Calculated properties

## the transition state of the gas-phase ligand exchange Cu(dmap)2 + BCl3 → Cu(dmap)Cl + BCl2OCH(CH2N(CH3)2)(CH3), doublet path; dmap: 1-dimethylamino-2-propoxide
ωB97X-D3(BJ) results
forming B–O bond length: 1.36 Å
B–O Mayer bond order (forming bond): 1.33